Relaxed structures from a DFT study of the reaction (O)2Si(OEt)2* + H2O → (O)2Si(OH)(OEt)* + EtOH (co-reactant's ligand exchange; following O-H* + Si(OEt)4 → O-Si(OEt)3* + EtOH and then O-H* + O-Si(OEt)3* → (O)2Si(OEt)2* + EtOH; the grafted Si is bonded to two O of the surface) on amorphous SiO2 with 4.1 OH per nm²

They can include metastable forms, forms that only their symmetry keeps from distorting, and reference structures, such as a clean host or a free molecule. Many lattices were held, and may come from another functional. Learned potentials proposed many of the starting structures, and made any amorphous part.

A slab (6 C, 26 H, 63 O and 30 Si atoms), relaxed in r2SCAN+rVV10 with the first 34 atoms held:
125
Lattice="12.0481 0 0 -0.1842 12.0409 0 0 0 27.5" pbc="T T F"
H 6.495 8.504 6
H 1.397 2.37 6.221
H 5.891 4.253 6.189
H 11.44 11.547 6.235
O 0.269 11.591 6.618
O 0.771 2.226 6.933
O 8.161 3.645 7.092
H 10.633 4.226 7.212
Si 6.606 3.958 7.436
Si 6.571 8.685 7.449
Si 0.771 0.764 7.654
O 7.192 10.182 7.743
H 2.94 4.14 7.884
Si 9.444 3.98 8.027
O 5.941 2.668 8.148
O 7.549 7.546 8.092
O 5.076 8.57 8.086
O 2.237 0.405 8.21
O 6.488 5.182 8.481
O 9.145 0.083 8.704
O 11.695 0.874 8.784
O 9.067 5.368 8.81
O 3.884 10.753 8.875
O 9.703 2.679 8.951
Si 7.654 6.183 8.968
Si 7.948 10.878 9
Si 3.326 0.06 9.347
Si 10.2 1.178 9.301
Si 4.285 9.267 9.312
O 8.806 9.659 9.647
O 2.968 8.441 9.835
O 6.863 11.426 10.101
O 5.329 9.28 10.562
O 2.308 11.819 10.685
Si 3.019 4.294 9.328
O 3.031 5.892 9.443
O 4.473 1.161 9.66
Si 5.368 2.512 9.67
O 4.383 3.742 9.993
O 1.804 3.605 10.157
O 7.332 6.421 10.54
Si 2.864 7.015 10.559
O 6.529 2.616 10.812
O 10.339 1.088 10.905
O 1.414 6.783 11.248
Si 9.202 9.472 11.212
O 10.689 10.005 11.473
O 11.725 3.258 11.555
O 4.144 7.018 11.569
Si 1.291 3.315 11.668
O 9.011 7.961 11.727
Si 7.106 11.48 11.703
O 9.036 3.171 11.78
Si 10.443 2.349 11.927
Si 4.963 8.396 11.907
Si 7.603 2.429 12.018
Si 7.664 7.082 11.975
Si 2.01 0.287 12.141
O 7.95 0.852 12.06
O 8.181 10.355 12.101
O 1.963 1.926 12.223
O 0.323 11.816 12.373
O 6.409 7.996 12.492
O 1.664 4.583 12.647
Si 1.156 6.138 12.715
O 5.853 11.285 12.708
O 3.95 9.244 12.835
Si 11.417 10.593 12.791
O 7.946 6.048 13.18
O 11.673 6.215 13.261
O 0.248 9.345 13.325
O 2.763 11.621 13.267
O 10.708 1.823 13.424
O 7.119 2.762 13.527
O 1.944 7.173 13.705
O 10.322 11.212 13.837
Si 3.366 10.266 13.948
Si 1.158 8.47 14.344
Si 5.954 11.245 14.358
Si 10.299 0.67 14.49
H 8.032 10.413 14.477
H 0.97 2.735 14.696
Si 8.214 6.415 14.757
Si 11.239 6.578 14.805
O 7.152 10.253 14.843
O 6.216 0.701 14.912
O 8.749 0.969 14.852
Si 7.361 1.838 14.872
O 9.713 7.049 14.857
O 2.278 9.496 14.88
O 4.577 10.646 14.929
H 7.08 8.362 15.113
H 3.191 1.783 15.313
O 7.128 7.425 15.365
O 0.116 7.798 15.388
H 1.915 3.9 15.632
O 8.178 5.051 15.626
C 1.418 2.925 15.676
O 11.513 5.249 15.666
O 11.254 0.68 15.778
H 7.358 3.684 16.029
H 1.886 0.866 16.089
C 2.388 1.835 16.055
H 11.51 1.521 16.206
O 7.19 2.73 16.188
H 8.919 4.815 16.228
O 0.334 2.978 16.644
H 2.185 6.003 16.648
H 2.84 2.032 17.03
Si 11.565 4.348 17.003
O 10.005 4.029 17.325
C 2.227 6.26 17.711
H 9.19 1.506 17.761
H 1.741 7.229 17.843
H 3.281 6.355 17.989
O 0.158 5.095 18.28
H 2.033 4.223 18.425
H 8.404 3.737 18.546
H 10.723 1.726 18.632
C 9.662 1.99 18.618
C 9.466 3.484 18.555
C 1.561 5.204 18.566
H 9.945 3.997 19.395
H 9.205 1.598 19.531
H 1.633 5.461 19.625

A slab (6 C, 26 H, 63 O and 30 Si atoms), relaxed in r2SCAN+rVV10 with the first 34 atoms held:
125
Lattice="12.0481 0 0 -0.1842 12.0409 0 0 0 27.5" pbc="T T F"
H 6.495 8.504 6
H 1.397 2.37 6.221
H 5.891 4.253 6.189
H 11.44 11.547 6.235
O 0.269 11.591 6.618
O 0.771 2.226 6.933
O 8.161 3.645 7.092
H 10.633 4.226 7.212
Si 6.606 3.958 7.436
Si 6.571 8.685 7.449
Si 0.771 0.764 7.654
O 7.192 10.182 7.743
H 2.94 4.14 7.884
Si 9.444 3.98 8.027
O 5.941 2.668 8.148
O 7.549 7.546 8.092
O 5.076 8.57 8.086
O 2.237 0.405 8.21
O 6.488 5.182 8.481
O 9.145 0.083 8.704
O 11.695 0.874 8.784
O 9.067 5.368 8.81
O 3.884 10.753 8.875
O 9.703 2.679 8.951
Si 7.654 6.183 8.968
Si 7.948 10.878 9
Si 3.326 0.06 9.347
Si 10.2 1.178 9.301
Si 4.285 9.267 9.312
O 8.806 9.659 9.647
O 2.968 8.441 9.835
O 6.863 11.426 10.101
O 5.329 9.28 10.562
O 2.308 11.819 10.685
Si 3.018 4.294 9.327
O 3.032 5.892 9.441
O 4.473 1.161 9.66
Si 5.367 2.512 9.67
O 4.382 3.741 9.994
O 1.802 3.606 10.155
O 7.332 6.421 10.541
Si 2.864 7.014 10.558
O 6.53 2.618 10.81
O 10.339 1.088 10.905
O 1.413 6.785 11.244
Si 9.201 9.472 11.213
O 10.687 10.009 11.476
O 11.724 3.259 11.555
O 4.143 7.018 11.569
Si 1.29 3.315 11.666
O 9.01 7.962 11.727
Si 7.104 11.479 11.703
O 9.036 3.171 11.784
Si 10.444 2.349 11.929
Si 4.963 8.395 11.907
Si 7.601 2.429 12.018
Si 7.664 7.081 11.976
Si 2.009 0.287 12.14
O 7.947 0.852 12.06
O 8.179 10.355 12.102
O 1.963 1.927 12.221
O 0.323 11.818 12.375
O 6.408 7.994 12.493
O 1.664 4.584 12.645
Si 1.154 6.14 12.711
O 5.851 11.283 12.707
O 3.949 9.243 12.834
Si 11.415 10.597 12.794
O 7.948 6.047 13.18
O 11.671 6.22 13.255
O 0.244 9.347 13.326
O 2.764 11.622 13.267
O 10.712 1.826 13.426
O 7.113 2.763 13.525
O 1.942 7.175 13.702
O 10.322 11.217 13.842
Si 3.364 10.265 13.946
Si 1.156 8.471 14.343
Si 5.952 11.243 14.358
Si 10.298 0.676 14.495
H 8.031 10.415 14.483
H 1.072 2.726 14.667
O 8.744 0.971 14.846
Si 8.217 6.409 14.758
Si 11.24 6.575 14.801
O 7.15 10.252 14.844
O 6.211 0.7 14.91
Si 7.356 1.838 14.868
O 9.714 7.045 14.858
O 2.276 9.496 14.878
O 4.576 10.642 14.928
H 7.08 8.353 15.117
H 3.28 1.776 15.319
O 7.129 7.417 15.369
O 0.116 7.795 15.386
H 1.993 3.893 15.625
O 8.181 5.043 15.624
C 1.501 2.914 15.656
O 11.522 5.244 15.655
O 11.242 0.692 15.79
C 2.467 1.827 16.049
H 7.348 3.683 16.027
H 1.965 0.856 16.074
H 11.56 1.534 16.177
O 7.18 2.729 16.185
H 8.92 4.789 16.219
O 0.398 2.959 16.601
H 2.19 6.019 16.635
H 2.904 2.021 17.031
Si 11.598 4.307 16.964
O 10.05 3.92 17.264
C 2.222 6.258 17.702
H 1.714 7.213 17.85
H 9.168 2.185 17.909
H 3.272 6.371 17.986
O 0.172 5.044 18.256
C 9.622 3.07 18.359
H 2.064 4.204 18.373
C 1.574 5.173 18.535
H 7.765 4.113 18.635
H 10.502 2.764 18.935
C 8.637 3.816 19.222
H 1.648 5.408 19.6
H 9.097 4.707 19.655
H 8.296 3.17 20.035

A slab (6 C, 26 H, 63 O and 30 Si atoms), relaxed in r2SCAN+rVV10 with the first 34 atoms held:
125
Lattice="12.0481 0 0 -0.1842 12.0409 0 0 0 27.5" pbc="T T F"
H 6.495 8.504 6
H 1.397 2.37 6.221
H 5.891 4.253 6.189
H 11.44 11.547 6.236
O 0.269 11.59 6.618
O 0.771 2.226 6.933
O 8.161 3.645 7.092
H 10.634 4.226 7.212
Si 6.606 3.958 7.436
Si 6.571 8.685 7.449
Si 0.771 0.764 7.654
O 7.192 10.182 7.744
H 2.94 4.14 7.884
Si 9.444 3.98 8.027
O 5.941 2.668 8.148
O 7.549 7.546 8.092
O 5.076 8.57 8.086
O 2.237 0.405 8.21
O 6.488 5.182 8.481
O 9.145 0.083 8.704
O 11.695 0.874 8.784
O 9.067 5.368 8.81
O 3.884 10.753 8.875
O 9.703 2.679 8.951
Si 7.654 6.183 8.968
Si 7.948 10.878 9
Si 3.326 0.06 9.346
Si 10.2 1.178 9.301
Si 4.285 9.267 9.312
O 8.806 9.659 9.647
O 2.968 8.441 9.835
O 6.863 11.426 10.101
O 5.329 9.28 10.562
O 2.308 11.819 10.685
Si 3.021 4.296 9.329
O 3.039 5.894 9.438
O 4.473 1.161 9.66
Si 5.368 2.512 9.67
O 4.386 3.743 9.993
O 1.809 3.615 10.167
O 7.334 6.421 10.54
Si 2.866 7.013 10.558
O 6.531 2.612 10.809
O 10.341 1.089 10.905
O 1.416 6.775 11.245
Si 9.202 9.474 11.213
O 11.725 3.264 11.546
O 10.685 10.014 11.48
O 4.144 7.018 11.57
Si 1.291 3.317 11.676
O 9.014 7.962 11.725
Si 7.105 11.48 11.703
O 9.037 3.174 11.775
Si 10.446 2.355 11.923
Si 4.965 8.395 11.908
Si 7.605 2.428 12.015
Si 7.667 7.082 11.974
Si 2.009 0.288 12.14
O 7.95 0.851 12.065
O 8.177 10.353 12.101
O 1.96 1.926 12.224
O 0.324 11.816 12.382
O 6.411 7.994 12.492
O 1.657 4.582 12.663
Si 1.155 6.141 12.716
O 5.851 11.284 12.705
O 3.954 9.242 12.838
Si 11.406 10.604 12.802
O 7.953 6.05 13.18
O 11.672 6.22 13.265
O 0.225 9.351 13.346
O 2.769 11.621 13.261
O 10.711 1.839 13.421
O 7.121 2.769 13.522
O 1.939 7.187 13.697
O 10.31 11.233 13.842
Si 3.368 10.268 13.946
Si 1.154 8.477 14.347
Si 5.956 11.245 14.354
Si 10.307 0.696 14.498
H 8.033 10.412 14.466
Si 8.216 6.417 14.758
Si 11.235 6.584 14.806
O 7.155 10.255 14.839
O 6.223 0.702 14.905
O 8.758 0.998 14.87
Si 7.359 1.848 14.868
O 9.711 7.062 14.856
O 2.276 9.503 14.877
O 4.58 10.647 14.928
H 7.072 8.356 15.108
H 1.991 1.284 15.19
H 2.015 3.77 15.441
O 7.125 7.421 15.366
O 0.123 7.792 15.398
O 8.167 5.059 15.637
O 11.481 5.263 15.683
O 11.267 0.715 15.781
H 3.548 1.841 15.822
C 2.481 1.753 16.045
H 7.305 3.697 16.03
H 11.702 1.542 16.072
H 8.938 4.712 16.133
O 7.147 2.741 16.179
C 1.896 3.115 16.312
O 0.476 2.978 16.59
H 2.362 1.098 16.912
Si 11.578 4.253 16.932
O 10.051 3.717 17.102
H 2.368 3.592 17.177
H 9.15 1.973 17.686
H 0.08 7.032 18.052
C 9.653 2.813 18.166
O 0.121 4.973 18.251
H 7.855 3.898 18.611
H 10.603 6.305 18.594
H 10.553 2.44 18.668
C 11.696 6.258 18.696
C 8.739 3.525 19.131
H 9.251 4.363 19.612
H 8.409 2.832 19.908
C 0.058 6.457 20.134
H 1.144 6.394 20.23
H 11.781 7.439 20.485
H 11.658 5.692 20.773

A slab (6 C, 26 H, 63 O and 30 Si atoms), relaxed in r2SCAN+rVV10 with the first 34 atoms held:
125
Lattice="12.0481 0 0 -0.1842 12.0409 0 0 0 27.5" pbc="T T F"
H 6.495 8.504 6
H 1.397 2.37 6.221
H 5.891 4.253 6.189
H 11.44 11.547 6.235
O 0.269 11.591 6.618
O 0.771 2.226 6.933
O 8.161 3.645 7.092
H 10.633 4.226 7.212
Si 6.606 3.958 7.436
Si 6.571 8.685 7.449
Si 0.771 0.764 7.654
O 7.192 10.182 7.743
H 2.94 4.14 7.884
Si 9.444 3.98 8.027
O 5.941 2.668 8.148
O 7.549 7.546 8.092
O 5.076 8.57 8.086
O 2.237 0.405 8.21
O 6.488 5.182 8.481
O 9.145 0.083 8.704
O 11.695 0.874 8.784
O 9.067 5.368 8.81
O 3.884 10.753 8.875
O 9.703 2.679 8.951
Si 7.654 6.183 8.968
Si 7.948 10.878 9
Si 3.326 0.06 9.347
Si 10.2 1.178 9.301
Si 4.285 9.267 9.312
O 8.806 9.659 9.647
O 2.968 8.441 9.835
O 6.863 11.426 10.101
O 5.329 9.28 10.562
O 2.308 11.819 10.685
Si 3.019 4.296 9.329
O 3.036 5.894 9.439
O 4.473 1.161 9.66
Si 5.368 2.512 9.67
O 4.384 3.742 9.993
O 1.806 3.617 10.168
O 7.334 6.422 10.541
Si 2.868 7.014 10.559
O 6.53 2.617 10.812
O 10.339 1.088 10.905
Si 9.204 9.473 11.211
O 1.421 6.779 11.251
O 10.69 10.012 11.465
O 11.724 3.258 11.555
O 4.147 7.018 11.569
Si 1.29 3.318 11.678
O 9.015 7.962 11.728
Si 7.106 11.478 11.703
O 9.037 3.171 11.781
Si 10.444 2.348 11.929
Si 4.967 8.395 11.908
Si 7.604 2.427 12.018
Si 7.669 7.081 11.975
Si 2.012 0.293 12.139
O 7.949 0.851 12.059
O 8.181 10.354 12.1
O 1.968 1.931 12.227
O 0.323 11.828 12.373
O 6.412 7.992 12.494
O 1.655 4.583 12.665
Si 1.156 6.142 12.719
O 5.855 11.279 12.708
O 3.953 9.241 12.837
Si 11.417 10.603 12.782
O 7.956 6.044 13.177
O 11.67 6.231 13.258
O 0.26 9.356 13.303
O 2.769 11.622 13.26
O 10.708 1.825 13.425
O 7.12 2.758 13.528
O 1.94 7.18 13.711
O 10.319 11.212 13.83
Si 3.37 10.269 13.943
Si 1.159 8.488 14.334
Si 5.958 11.238 14.358
Si 10.303 0.671 14.491
H 8.032 10.399 14.48
O 8.748 0.96 14.848
Si 8.224 6.393 14.757
Si 11.243 6.599 14.8
O 7.15 10.24 14.843
O 6.217 0.694 14.912
Si 7.363 1.83 14.869
O 9.712 7.049 14.862
O 2.279 9.507 14.878
O 4.58 10.642 14.929
H 7.064 8.316 15.122
H 2.014 3.482 15.207
H 1.937 0.98 15.396
O 7.124 7.382 15.378
O 0.103 7.835 15.377
O 8.208 5.023 15.62
O 11.552 5.3 15.689
O 11.244 0.69 15.787
H 3.513 1.617 15.893
H 7.352 3.672 16.039
H 11.688 1.522 16.058
C 2.45 1.587 16.146
H 8.977 4.725 16.15
O 7.182 2.718 16.188
C 1.89 2.986 16.177
O 0.47 2.931 16.474
H 2.379 3.593 16.946
Si 11.67 4.252 16.905
H 2.083 6.462 16.856
H 2.337 1.1 17.118
O 10.132 3.78 17.145
H 9.244 2.023 17.72
C 1.983 6.66 17.927
H 11.889 6.905 17.908
H 2.175 7.724 18.09
C 9.728 2.874 18.204
O 0.34 4.9 18.195
C 0.6 6.296 18.413
H 2.744 6.085 18.458
H 7.903 3.93 18.609
H 10.622 2.515 18.727
C 8.789 3.582 19.145
H 0.503 6.465 19.489
H 9.28 4.438 19.616
H 8.461 2.896 19.93

A slab (4 C, 20 H, 62 O and 30 Si atoms), relaxed in r2SCAN+rVV10 with the first 34 atoms held:
116
Lattice="12.0481 0 0 -0.1842 12.0409 0 0 0 27.5" pbc="T T F"
H 6.495 8.504 6
H 1.397 2.37 6.221
H 5.891 4.253 6.189
H 11.44 11.547 6.235
O 0.269 11.591 6.618
O 0.771 2.226 6.933
O 8.161 3.645 7.092
H 10.633 4.226 7.212
Si 6.606 3.958 7.436
Si 6.571 8.685 7.449
Si 0.771 0.764 7.654
O 7.192 10.182 7.743
H 2.94 4.14 7.884
Si 9.444 3.98 8.027
O 5.941 2.668 8.148
O 7.549 7.546 8.092
O 5.076 8.57 8.086
O 2.237 0.405 8.21
O 6.488 5.182 8.481
O 9.145 0.083 8.704
O 11.695 0.874 8.784
O 9.067 5.368 8.81
O 3.884 10.753 8.875
O 9.703 2.679 8.951
Si 7.654 6.183 8.968
Si 7.948 10.878 9
Si 3.326 0.06 9.347
Si 10.2 1.178 9.301
Si 4.285 9.267 9.312
O 8.806 9.659 9.647
O 2.968 8.441 9.835
O 6.863 11.426 10.101
O 5.329 9.28 10.562
O 2.308 11.819 10.685
Si 3.014 4.299 9.329
O 3.012 5.896 9.456
O 4.47 1.164 9.658
Si 5.361 2.516 9.664
O 4.383 3.75 9.989
O 1.805 3.602 10.155
O 7.324 6.411 10.54
Si 2.85 7.021 10.573
O 6.531 2.619 10.792
O 10.348 1.097 10.902
Si 9.197 9.477 11.218
O 1.407 6.79 11.28
O 11.729 3.285 11.543
O 10.675 10.016 11.515
O 4.135 7.028 11.578
O 9.038 3.193 11.743
Si 1.298 3.321 11.672
O 9.002 7.96 11.714
Si 7.107 11.493 11.704
Si 10.448 2.376 11.904
Si 4.962 8.4 11.912
O 7.962 0.865 12.045
Si 7.612 2.441 11.988
Si 7.66 7.078 11.967
Si 2.013 0.292 12.142
O 8.172 10.359 12.107
O 1.957 1.927 12.215
O 0.332 11.808 12.38
O 6.408 7.984 12.498
O 1.691 4.583 12.649
O 5.861 11.318 12.719
Si 1.181 6.133 12.753
Si 11.417 10.605 12.827
O 3.973 9.26 12.85
O 7.955 6.04 13.176
O 2.776 11.633 13.262
O 10.692 1.857 13.399
O 11.715 6.16 13.355
O 0.227 9.346 13.37
O 7.121 2.791 13.489
O 1.964 7.198 13.713
O 10.354 11.259 13.892
Si 3.38 10.288 13.953
Si 1.178 8.483 14.367
Si 5.96 11.28 14.37
Si 10.296 0.733 14.492
H 8.023 10.404 14.471
Si 8.295 6.468 14.714
O 9.713 7.282 14.689
O 8.741 1.022 14.848
Si 7.352 1.888 14.844
Si 11.2 6.659 14.829
O 6.223 0.74 14.923
O 2.293 9.518 14.884
O 7.147 10.273 14.858
O 4.585 10.678 14.938
H 7.028 8.283 15.172
O 7.148 7.349 15.412
O 0.157 7.795 15.428
O 8.547 5.139 15.637
O 11.242 0.863 15.79
O 11.133 5.404 15.847
H 7.41 3.761 15.98
O 7.152 2.837 16.122
H 11.169 1.737 16.208
Si 9.838 4.81 16.632
O 10.075 3.225 16.841
H 9.165 7.415 17.496
H 9.265 1.514 17.611
H 6.995 6.257 17.929
C 9.555 2.496 17.99
O 9.595 5.455 18.086
H 8.657 2.994 18.359
C 9.046 6.755 18.366
H 11.512 1.901 18.677
C 7.592 6.642 18.757
H 7.2 7.628 19.023
C 10.614 2.395 19.058
H 9.647 7.171 19.179
H 10.885 3.386 19.428
H 7.482 5.979 19.619
H 10.233 1.805 19.896

A slab (4 C, 20 H, 62 O and 30 Si atoms), relaxed in r2SCAN+rVV10 with the first 34 atoms held:
116
Lattice="12.0481 0 0 -0.1842 12.0409 0 0 0 27.5" pbc="T T F"
H 6.495 8.504 6
H 1.397 2.37 6.221
H 5.891 4.253 6.189
H 11.44 11.547 6.235
O 0.269 11.591 6.618
O 0.771 2.226 6.933
O 8.161 3.645 7.092
H 10.633 4.226 7.212
Si 6.606 3.958 7.436
Si 6.571 8.685 7.449
Si 0.771 0.764 7.654
O 7.192 10.182 7.743
H 2.94 4.14 7.884
Si 9.444 3.98 8.027
O 5.941 2.668 8.148
O 7.549 7.546 8.092
O 5.076 8.57 8.086
O 2.237 0.405 8.21
O 6.488 5.182 8.481
O 9.145 0.083 8.704
O 11.695 0.874 8.784
O 9.067 5.368 8.81
O 3.884 10.753 8.875
O 9.703 2.679 8.951
Si 7.654 6.183 8.968
Si 7.948 10.878 9
Si 3.326 0.06 9.347
Si 10.2 1.178 9.301
Si 4.285 9.267 9.312
O 8.806 9.659 9.647
O 2.968 8.441 9.835
O 6.863 11.426 10.101
O 5.329 9.28 10.562
O 2.308 11.819 10.685
Si 3.014 4.298 9.328
O 3.014 5.895 9.453
O 4.47 1.164 9.658
Si 5.359 2.517 9.662
O 4.383 3.751 9.989
O 1.806 3.597 10.151
O 7.325 6.409 10.541
Si 2.85 7.019 10.57
O 6.534 2.621 10.784
O 10.349 1.1 10.902
Si 9.192 9.479 11.222
O 1.405 6.787 11.272
O 11.732 3.289 11.538
O 10.666 10.021 11.532
O 4.134 7.027 11.577
O 9.038 3.198 11.737
Si 1.301 3.319 11.668
O 8.999 7.961 11.715
Si 7.104 11.497 11.704
Si 10.448 2.382 11.899
Si 4.961 8.399 11.911
O 7.96 0.87 12.041
Si 7.612 2.445 11.98
Si 7.658 7.077 11.968
Si 2.011 0.289 12.142
O 8.166 10.36 12.109
O 1.956 1.924 12.213
O 0.331 11.805 12.382
O 6.406 7.985 12.496
O 1.701 4.58 12.642
Si 1.184 6.128 12.745
O 5.857 11.327 12.719
Si 11.411 10.612 12.842
O 3.973 9.259 12.851
O 7.948 6.042 13.182
O 11.719 6.144 13.346
O 2.772 11.628 13.263
O 10.691 1.87 13.397
O 0.211 9.349 13.393
O 7.111 2.803 13.476
O 1.962 7.2 13.702
O 10.362 11.282 13.912
Si 3.375 10.284 13.955
Si 1.172 8.475 14.371
Si 5.95 11.296 14.371
Si 10.286 0.76 14.497
H 8.03 10.461 14.515
Si 8.285 6.492 14.716
O 9.721 7.271 14.68
O 8.723 1.036 14.83
Si 7.336 1.904 14.833
Si 11.202 6.633 14.822
O 6.204 0.758 14.919
O 2.29 9.51 14.886
O 7.145 10.302 14.869
O 4.581 10.68 14.938
H 7.046 8.341 15.142
O 7.152 7.407 15.389
O 0.161 7.765 15.428
O 8.506 5.182 15.68
O 11.202 0.921 15.812
O 11.114 5.361 15.822
H 7.431 3.775 15.972
O 7.146 2.856 16.109
H 11.032 1.737 16.309
Si 9.805 4.932 16.689
O 9.968 3.368 17.091
H 9.524 8.371 17.065
H 8.841 0.951 17.548
H 7.792 6.732 17.804
O 9.633 5.796 18.033
C 9.335 8.207 18.128
C 9.339 2.899 18.323
H 8.304 3.25 18.345
H 10.403 1.019 18.389
C 9.378 1.396 18.388
C 8.719 6.849 18.375
H 8.651 8.989 18.471
H 10.279 8.307 18.668
H 9.878 3.348 19.161
H 8.896 1.071 19.314
H 8.488 6.715 19.436

A slab (4 C, 20 H, 62 O and 30 Si atoms), relaxed in r2SCAN+rVV10 with the first 34 atoms held:
116
Lattice="12.0481 0 0 -0.1842 12.0409 0 0 0 27.5" pbc="T T F"
H 6.495 8.504 6
H 1.397 2.37 6.221
H 5.891 4.253 6.189
H 11.44 11.547 6.236
O 0.269 11.59 6.618
O 0.771 2.226 6.933
O 8.161 3.645 7.092
H 10.634 4.226 7.212
Si 6.606 3.958 7.436
Si 6.571 8.685 7.449
Si 0.771 0.764 7.654
O 7.192 10.182 7.744
H 2.94 4.14 7.884
Si 9.444 3.98 8.027
O 5.941 2.668 8.148
O 7.549 7.546 8.092
O 5.076 8.57 8.086
O 2.237 0.405 8.21
O 6.488 5.182 8.481
O 9.145 0.083 8.704
O 11.695 0.874 8.784
O 9.067 5.368 8.81
O 3.884 10.753 8.875
O 9.703 2.679 8.951
Si 7.654 6.183 8.968
Si 7.948 10.878 9
Si 3.326 0.06 9.346
Si 10.2 1.178 9.301
Si 4.285 9.267 9.312
O 8.806 9.659 9.647
O 2.968 8.441 9.835
O 6.863 11.426 10.101
O 5.329 9.28 10.562
O 2.308 11.819 10.685
Si 3.012 4.298 9.329
O 3.009 5.895 9.457
O 4.471 1.164 9.659
Si 5.36 2.517 9.665
O 4.382 3.75 9.989
O 1.803 3.599 10.154
O 7.323 6.413 10.539
Si 2.85 7.021 10.573
O 6.529 2.62 10.796
O 10.349 1.097 10.902
Si 9.198 9.477 11.217
O 1.407 6.792 11.282
O 11.728 3.286 11.548
O 10.677 10.013 11.511
O 4.136 7.027 11.578
O 9.037 3.193 11.744
Si 1.297 3.32 11.672
O 9.002 7.96 11.714
Si 7.108 11.492 11.703
Si 10.447 2.375 11.905
Si 4.963 8.399 11.912
O 7.961 0.865 12.045
Si 7.611 2.44 11.99
Si 7.661 7.078 11.966
Si 2.013 0.291 12.142
O 8.174 10.359 12.107
O 1.955 1.925 12.215
O 0.334 11.803 12.383
O 6.407 7.983 12.5
O 1.693 4.582 12.647
O 5.862 11.314 12.718
Si 1.183 6.131 12.753
O 3.971 9.257 12.849
Si 11.418 10.6 12.825
O 7.958 6.035 13.171
O 2.778 11.633 13.262
O 10.689 1.854 13.4
O 11.717 6.157 13.355
O 0.225 9.339 13.37
O 7.125 2.789 13.494
O 1.966 7.195 13.716
O 10.351 11.252 13.887
Si 3.379 10.287 13.953
Si 1.178 8.48 14.368
Si 5.961 11.274 14.37
Si 10.297 0.725 14.49
H 8.023 10.398 14.475
Si 8.3 6.449 14.712
O 9.714 7.269 14.696
Si 7.354 1.881 14.848
Si 11.204 6.653 14.831
O 6.224 0.734 14.922
O 8.742 1.013 14.851
O 2.29 9.519 14.884
O 7.145 10.265 14.858
O 4.585 10.674 14.938
H 7.02 8.249 15.178
O 7.148 7.317 15.419
O 0.158 7.792 15.43
O 8.562 5.111 15.62
O 11.249 0.848 15.784
O 11.146 5.394 15.848
H 7.405 3.751 15.988
O 7.155 2.825 16.129
H 11.186 1.724 16.199
Si 9.849 4.785 16.617
O 10.077 3.201 16.828
H 9.221 1.511 17.594
H 8.476 7.138 17.69
C 9.57 2.47 17.981
H 10.207 7.412 17.991
O 9.6 5.433 18.072
C 9.332 6.827 18.301
H 8.711 3 18.396
H 11.523 1.77 18.577
C 10.665 2.296 19.004
H 10.997 3.265 19.383
H 10.292 1.703 19.844
C 9.043 7.033 19.766
H 8.843 8.089 19.963
H 8.168 6.453 20.07
H 9.895 6.721 20.374

A slab (4 C, 20 H, 62 O and 30 Si atoms), relaxed in r2SCAN+rVV10 with the first 34 atoms held:
116
Lattice="12.0481 0 0 -0.1842 12.0409 0 0 0 27.5" pbc="T T F"
H 6.495 8.504 6
H 1.397 2.37 6.221
H 5.891 4.253 6.189
H 11.44 11.547 6.235
O 0.269 11.591 6.618
O 0.771 2.226 6.933
O 8.161 3.645 7.092
H 10.633 4.226 7.212
Si 6.606 3.958 7.436
Si 6.571 8.685 7.449
Si 0.771 0.764 7.654
O 7.192 10.182 7.743
H 2.94 4.14 7.884
Si 9.444 3.98 8.027
O 5.941 2.668 8.148
O 7.549 7.546 8.092
O 5.076 8.57 8.086
O 2.237 0.405 8.21
O 6.488 5.182 8.481
O 9.145 0.083 8.704
O 11.695 0.874 8.784
O 9.067 5.368 8.81
O 3.884 10.753 8.875
O 9.703 2.679 8.951
Si 7.654 6.183 8.968
Si 7.948 10.878 9
Si 3.326 0.06 9.347
Si 10.2 1.178 9.301
Si 4.285 9.267 9.312
O 8.806 9.659 9.647
O 2.968 8.441 9.835
O 6.863 11.426 10.101
O 5.329 9.28 10.562
O 2.308 11.819 10.685
Si 3.014 4.298 9.329
O 3.01 5.895 9.458
O 4.47 1.165 9.658
Si 5.361 2.516 9.665
O 4.383 3.75 9.989
O 1.806 3.598 10.154
O 7.322 6.411 10.54
Si 2.85 7.021 10.573
O 6.531 2.619 10.793
O 10.349 1.097 10.902
Si 9.196 9.477 11.219
O 1.407 6.791 11.281
O 11.731 3.286 11.545
O 10.674 10.014 11.517
O 4.134 7.028 11.579
O 9.039 3.194 11.74
Si 1.3 3.32 11.672
O 9 7.959 11.713
Si 7.108 11.493 11.704
Si 10.449 2.376 11.903
Si 4.962 8.401 11.912
O 7.962 0.866 12.045
Si 7.613 2.441 11.987
Si 7.658 7.078 11.966
Si 2.013 0.291 12.142
O 8.172 10.358 12.107
O 1.957 1.925 12.216
O 0.331 11.807 12.381
O 6.407 7.986 12.498
O 1.697 4.581 12.647
O 5.862 11.319 12.719
Si 1.185 6.13 12.754
Si 11.417 10.604 12.828
O 3.972 9.26 12.851
O 7.949 6.04 13.176
O 2.775 11.632 13.263
O 10.69 1.858 13.399
O 11.72 6.151 13.358
O 0.228 9.345 13.372
O 7.126 2.793 13.489
O 1.966 7.197 13.714
O 10.355 11.258 13.894
Si 3.379 10.288 13.954
Si 1.179 8.482 14.367
Si 5.96 11.282 14.37
Si 10.297 0.734 14.492
H 8.029 10.422 14.493
Si 8.294 6.473 14.712
O 9.716 7.278 14.678
O 8.74 1.019 14.849
Si 7.354 1.888 14.844
Si 11.202 6.654 14.83
O 6.222 0.743 14.921
O 2.293 9.517 14.886
O 7.147 10.278 14.862
O 4.585 10.679 14.938
H 7.037 8.297 15.169
O 7.154 7.363 15.41
O 0.157 7.793 15.427
O 8.538 5.147 15.643
O 11.242 0.867 15.79
O 11.128 5.404 15.853
H 7.407 3.764 15.977
O 7.158 2.837 16.122
H 11.174 1.745 16.202
Si 9.828 4.823 16.638
O 10.078 3.238 16.845
H 9.858 8.091 17.209
H 9.183 1.552 17.58
H 7.898 6.675 17.834
C 9.56 2.494 17.983
O 9.572 5.472 18.087
C 9.621 7.905 18.26
H 8.719 3.036 18.418
C 8.812 6.641 18.435
H 11.494 1.724 18.551
H 9.049 8.763 18.624
H 10.557 7.846 18.82
C 10.659 2.272 18.993
H 11.026 3.225 19.38
H 8.526 6.506 19.481
H 10.274 1.684 19.831
